zinc-blende SiGe, phosphorus–boron complex (P(Ge)–B(Ge)), an ordered alloy, charge 0, atom: B with 4 Si at 2.08 to 2.11 Å, part of the defect by HSE06 ΔSCF on r²SCAN geometries (remark: such values missed their lab check, which had only other elements; one k-point can split like atoms by about 0.3 eV) => B 1s binding energy minus that of boron substituting for germanium in charge state -1 0.35 eV
bare Ir(111), B atom (in BCl2; bonded to 2 Cl, and to 2 Ir of the surface) of the adsorbed product of the step BCl3 → BCl2* + Cl*, coverage 0.98 per nm² by PBEsol ΔSCF on r²SCAN+rVV10 geometries (remark: not checked against measurements; the product may have lower forms) => EB(B 1s) + Φ(adsorbate-free surface) − EB(B 1s of B bonded to 3 Cl in gas-phase BCl3) -4.12 eV
boron nitride (space group No. 216), interstitial nitrogen, charge -1, atom: B with 4 N at 1.39 to 1.63 Å, 1.4 Å from the defect by PBEsol ΔSCF on r²SCAN geometries (remark: such values missed their lab check, which had only other elements) => B 1s BE shift vs. pristine crystal -1.70 eV
cubic boron arsenide (space group No. 216), hydrogen–hydrogen complex (H(i)–H(i)), charge 0, atom: B with 1 H at 1.18 Å and 3 As at 2.03 to 2.04 Å, 1.2 Å from the defect by HSE06 ΔSCF on r²SCAN geometries (remark: such values missed their lab check, which had only other elements) => B 1s BE shift vs. pristine crystal -0.98 eV
carbon (space group No. 227), oxygen–boron complex (O(C)–B(C)), charge +1, atom: B with 3 C at 1.55 Å and 1 O at 1.69 Å, part of the defect by PBEsol ΔSCF on r²SCAN geometries (remark: such values missed their lab check, which had only other elements) => B 1s binding energy minus that of boron substituting for carbon in charge state -1 3.80 eV
bare (110)-oriented tungsten surface, B atom (in BCl; bonded to Cl, and to 4 W of the surface) of reacted BCl3 (split into BCl (on W) and 2 × Cl (on W)), surface coverage 0.88 nm⁻² by r²SCAN ΔSCF on r²SCAN+rVV10 geometries (remark: not checked against measurements; other products may be lower) => EB(B 1s) + Φ(adsorbate-free surface) − EB(B 1s of B bonded to 3 Cl in gas-phase BCl3) -6.84 eV, initial-state B 1s CLS vs B bonded to 3 Cl in BCl3(g), after adding Φ of the adsorbate-free surface -2.97 eV, core-hole relaxation component of the boron 1s binding energy shift relative to B bonded to 3 Cl in an isolated BCl3 molecule, vacuum-aligned by adding the work function of the adsorbate-free slab -3.87 eV
hydroxylated α-Al2O3 (0001) facet with bridge-bonded OH at a surface concentration of 15.3/nm², B atom (in B2H5; bonded to 4 H and B) of the adsorbed product of the step O-H* + B2H6 → O-B2H5* + H2, surface coverage 0.73 nm⁻² by r²SCAN ΔSCF on r²SCAN+rVV10 geometries (remark: not checked against measurements; the product may have lower forms) => B 1s core-level shift with respect to B bound to 4 H and another B in gaseous B2H6 -2.81 eV, initial-state contribution to the B 1s core-level shift relative to B bonded to 4 H and B in gas-phase B2H6 -1.39 eV, relaxation contribution to the B 1s chemical shift, referenced to boron bonded to 4 H and one B in the free B2H6 molecule -1.42 eV
clean β-Si3N4(0001) slab, B atom (bonded to 3 Cl, and to N of the surface) of intact adsorbed BCl3, surface coverage 0.67 nm⁻² by PBEsol ΔSCF on r²SCAN+rVV10 geometries (remark: not checked against measurements; the surface is metastable, as it has a lower form; at best metastable, as a reacted form is lower; less sure, as electrons probably drifted into a level that the hole pulls down) => B 1s chemical shift referenced to the boron atom bonded to 3 Cl in the free BCl3 molecule -0.35 eV
Si(100)-(2×1), with one OH and one H on each dimer, and every OH on the same side of the row, B atom (bonded to 3 F, and to O of the surface) of intact adsorbed BF3, coverage 0.85 per nm² by PBEsol ΔSCF on r²SCAN+rVV10 geometries (remark: not checked against measurements) => B 1s chemical shift referenced to the boron atom bonded to 3 F in the free BF3 molecule -3.85 eV
non-crystalline SiO2 carrying 4.1 Si-CH3 terminations per nm² of surface, B atom (in BF2; bonded to 2 F, and to C of the surface) of reacted BF3 (split into CH3BF2 (with CH3 from the slab, with no bond to the surface) and F (on Si)), surface coverage 0.69 nm⁻² by HSE06 ΔSCF on r²SCAN+rVV10 geometries (remark: not checked against measurements; one small patch, and a learned potential made the glass; other products may be lower) => B 1s chemical shift referenced to the boron atom bonded to 3 F in the free BF3 molecule -4.30 eV
4H-silicon carbide (space group No. 186), oxygen–boron complex (O(i)–B(C)), 4H polytype, charge -1, on the C site with 4 Si at 1.89 Å, atom: B with 1 O at 1.43 Å and 3 Si at 1.89 to 1.90 Å, part of the defect by HSE06 ΔSCF on r²SCAN geometries (remark: such values missed their lab check, which had only other elements) => B 1s binding energy minus that of boron substituting for silicon in charge state -1 -3.16 eV
diamond-cubic Ge (space group Fd-3m), B on Ge's site next to interstitial F, at the measured lattice, charge 0, atom: B with 1 F at 1.50 Å and 3 Ge at 2.13 to 2.14 Å, part of the defect by HSE06 ΔSCF on r²SCAN geometries (remark: such values missed their lab check, which had only other elements; one k-point can split like atoms by about 0.3 eV) => B 1s binding energy minus that of boron substituting for germanium in charge state -1 1.41 eV
bare Mo(110), B atom (bonded to 3 F, and to 3 Mo of the surface) of intact adsorbed BF3, coverage 0.89 per nm² by PBEsol ΔSCF on r²SCAN+rVV10 geometries (remark: not checked against measurements) => EB(B 1s) + Φ(adsorbate-free surface) − EB(B 1s of B bonded to 3 F in gas-phase BF3) -5.20 eV